Compound, Case, Functional, Remark, Result
tetragonal P42/nmc HfO₂ with Sc substituting 6.25% of the cation sites and charge-compensating vacancies on 1.56% of the O sites, "εxx = εyy = +1% referred to the polar phase's (111) plane, this phase's own lowest-energy orientation, one SQS realization, Hf₃₀Sc₂O₆₃", r2SCAN+rVV10, "this method missed its lab check; the tetragonal cell is distorted, and is tetragonal only on average", "direction-averaged clamped-strain static permittivity 29.7; zero-frequency out-of-plane permittivity, strain-clamped, with the fourfold axis roughly 55° from the film normal 30.6; smallest eigenvalue of the static εr tensor at zero strain change 19.9; intermediate principal value of the clamped static dielectric tensor 33.4; ε_max^S (static, largest principal value) 36.0"
tetragonal P42/nmc Hf₀.₅Zr₀.₅O₂ with Gd substituting 12.5% of the cation sites and charge-compensating vacancies on 3.12% of the O sites, "εxx = εyy = 0% referred to the polar phase's (111) plane, this phase's own lowest-energy orientation, one SQS realization, Hf₁₄Zr₁₄Gd₄O₆₂", r2SCAN+rVV10, "this method missed its lab check; the tetragonal cell is distorted, and is tetragonal only on average; nearer to cubic than to tetragonal", "direction-averaged clamped-strain static permittivity 30.8; zero-frequency out-of-plane permittivity, strain-clamped, with the fourfold axis roughly 55° from the film normal 27.0; smallest eigenvalue of the static εr tensor at zero strain change 26.1; intermediate principal value of the clamped static dielectric tensor 30.6; ε_max^S (static, largest principal value) 35.6"
tetragonal (P42/nmc) HfO₂ co-doped with 6.25 at.% Gd and 6.25 at.% Nb (cation basis), "zero stress, one Hf₂₈Gd₂Nb₂O₆₄ special quasirandom structure (SQS)", GGA-PBEsol, "the same calculation in r2SCAN+rVV10 missed its lab check; the tetragonal cell is distorted, and is tetragonal only on average; linear only in small fields", "direction-averaged clamped-strain static permittivity 40.5; smallest eigenvalue of the static εr tensor at zero strain change 21.8; intermediate principal value of the clamped static dielectric tensor 48.4; ε_max^S (static, largest principal value) 51.3"
Sn-doped polar orthorhombic (Pca2_1) ZrO₂ with Sn on 3.12% of the cation sites and uncompensated vacancies on 1.56% of the O sites, "zero stress, one Zr₃₁SnO₆₃ special quasirandom structure (SQS)", HSE, not checked against measurements, "direction-averaged clamped-strain static permittivity 25.4; orientationally averaged ε∞ 4.77; static dielectric tensor component ε11 at fixed strain, with 1 along the long axis a 21.6; static dielectric constant along b at fixed strain 26.9; clamped static relative permittivity along the polar axis c 27.6"
tetragonal P42/nmc ZrO₂ with Sb substituting 18.8% of the cation sites and charge-compensating vacancies on 4.69% of the O sites, "zero stress, one Zr₂₆Sb₆O₆₁ special quasirandom structure (SQS)", r²SCAN, "the same calculation in r2SCAN+rVV10 missed its lab check; the tetragonal cell is distorted, and is tetragonal only on average", "direction-averaged clamped-strain static permittivity 32.9; smallest eigenvalue of the static εr tensor at zero strain change 24.6; intermediate principal value of the clamped static dielectric tensor 34.8; ε_max^S (static, largest principal value) 39.4"
"cerium-doped tetragonal-phase HfO₂ (P42/nmc), doping level 6.25% of cation sites", "εxx = εyy = -1% referred to the polar phase's (001) plane, this phase's own lowest-energy orientation, one SQS realization, Hf₃₀Ce₂O₆₄", r²SCAN, the same calculation in r2SCAN+rVV10 missed its lab check, "direction-averaged clamped-strain static permittivity 75.9; ε⊥ at constant strain (4-fold axis in-plane) 114.0; smallest eigenvalue of the static εr tensor at zero strain change 18.2; intermediate principal value of the clamped static dielectric tensor 94.5; ε_max^S (static, largest principal value) 115.0"
coherent rutile TiO₂/HfO₂ multilayer with periodic (001) stacking, "2/2 cation-layer stacking, stress-free I4̄ structure, ideal rutile axes, a ≤ b, monodomain, clamped-cell response at 0 K", r2SCAN+rVV10 with PBEsol's Born charges and ε∞, this method missed its lab check; functionals give different space groups; undoped rutile TiO2 comes out much too soft, orientationally averaged static dielectric constant 101; static dielectric constant along the stacking direction 53.9; a-axis static dielectric constant 124; b-axis static dielectric constant 124; static relative permittivity along the c axis 53.9
polar orthorhombic (Pca21) ZrO2 with Ba on 3.12% of the cation sites and compensating vacancies on 1.56% of the O sites, "(111) film at +1% biaxial strain, one quasi-random Zr31BaO63 cell", r²SCAN, not checked against measurements, "direction-averaged clamped-strain static permittivity 27.3; film k value (static, out-of-plane, fixed strain) 26.7; orientationally averaged ε∞ 4.99; static dielectric tensor component ε11 at fixed strain, with 1 along the long axis a 23.1; static dielectric constant along b at fixed strain 29.0; clamped static relative permittivity along the polar axis c 30.0"